Calculated properties

HSE06 on r2SCAN geometries run on low-density non-crystalline InGaZnO₄ (mass density 5.24 g/cm³), Ga atom (bonded to 4 O; 3.24 Å from the defect) at an O vacancy holding two H (charge +2; as one H on metal and a hydroxyl; the missing O was bonded to 2 In and 1 Ga; nearest metals Ga at 1.8 Å, In at 2.3 Å, In at 2.4 Å, Ga at 3.2 Å and In at 3.4 Å) (remark: such values missed their lab check; a learned potential made the glass) finished: ⁷¹Ga QCC (C_Q) = -23.8 MHz